compound; symmetry; method; ab-plane effective electron mass [m0]; me*[001] [m0]
Cd₂FeSbO₆; R3; r²SCAN+U; 0.29; 0.30